DFT results

tetragonal strontium silver lithium silicide (SrAgLiSi₂) (I4̄m2, tetragonal) by SevenNet-l3i5 (machine-learned potential) => lowest q = 0 optical phonon frequency ν_opt (minus sign if imaginary) 80.12 cm⁻¹
tetragonal Cu-In compound CuIn₂ (I4/mcm, tetragonal), lattice fixed to that of AuIn₂ by HSE => lowest q = 0 optical phonon frequency ν_opt (minus sign if imaginary) 46.54 cm⁻¹
trigonal Ca-La-Ir compound CaLaIr (P3m1, trigonal), lattice fixed to that of SrLaIr by r²SCAN => lowest q = 0 optical phonon frequency ν_opt (minus sign if imaginary) 77.59 cm⁻¹, phonon-limited in-plane resistivity ρab at 300 K 57.66 μΩ cm, phonon resistivity ρph parallel to c at T = 300 K 49.76 μΩ cm, λ 0.248, electronic MFP λe (T = 300 K) 7.428 nm
MgCdZn2S4 (Amm2) by r2SCAN+D3(BJ)-ATM => lowest q = 0 optical phonon frequency ν_opt (minus sign if imaginary) 54.08 cm⁻¹, ε∞ (isotropic average) 4.996, static refractive index n(0) averaged over directions 2.235
YZrTaO6 (P42nm) by SevenNet-l3i5 (machine-learned potential) => lowest q = 0 optical phonon frequency ν_opt (minus sign if imaginary) 68.25 cm⁻¹
cubic Zr-Ag-In compound Zr₆AgIn (Pm3̄, cubic) by HSE => lowest q = 0 optical phonon frequency ν_opt (minus sign if imaginary) 97.52 cm⁻¹
rhombohedral Cd₂O₆SbY (R3, rhombohedral), [0001], [112̄0] shear strain component = +1.5% by r²SCAN => lowest q = 0 optical phonon frequency ν_opt (minus sign if imaginary) 89.32 cm⁻¹
tetragonal AsGaInP (P4̄m2, tetragonal) by HSE => lowest q = 0 optical phonon frequency ν_opt (minus sign if imaginary) 54.36 cm⁻¹
rhombohedral ordered ZnS₀.₇₅Te₀.₂₅ (R3m, rhombohedral) by r²SCAN => lowest q = 0 optical phonon frequency ν_opt (minus sign if imaginary) 42.04 cm⁻¹
tetragonal H₂NNa (P4̄2₁m, tetragonal), biaxially strained by -1.5% in the (001) plane by PET-OMat-S+D3(BJ) (machine-learned potential) => lowest q = 0 optical phonon frequency ν_opt (minus sign if imaginary) 146.7 cm⁻¹
cubic perovskite strontium ferrate(IV), +3% [001] uniaxial strain by HSE => lowest q = 0 optical phonon frequency ν_opt (minus sign if imaginary) 149.0 cm⁻¹
rhombohedral Ca₄ClIN₂ (R3̄m, rhombohedral), biaxially strained by +2.4% in the (112̄0) plane by HSE => lowest q = 0 optical phonon frequency ν_opt (minus sign if imaginary) 53.66 cm⁻¹